Computed values

Compound  Theory  Remark  Thermochemical threshold energy at 0 K [eV]
the gas-phase dissociative ionization e⁻ + SiCl3(NiPr2) → SiCl2(NiPr2)⁺ + Cl + 2 e⁻  r²SCAN-D4//ωB97X-D3(BJ)  not checked against measurements  11.08